Formula & Space group & Method & Remark & Enthalpy of mixing ΔH_mix from the P3 end members Mo3IrPtAl3 and W3IrPtAl3 [meV per atom] \\
\hline
triclinic MoW8Ir3Pt3Al9 & P1 & r2SCAN+SOC & doubtful: it includes the strain energy of another functional's geometry & 0.835 \\